Compound  Space group  System  Functional  net magnetization [μB per atom]
orthorhombic CrTiBr5  Immm, No. 71  -  TM  0.71
hexagonal TiCr2AlC2  P6_3/mmc, No. 194  +1% uniaxial strain along [0001]  HISS  0.79
orthorhombic RuGe3O8  Immm, No. 71  on the lattice of RuIr3O8  r²SCAN  0.17
HfMnIr2  Fm-3m  -  HSE  1.25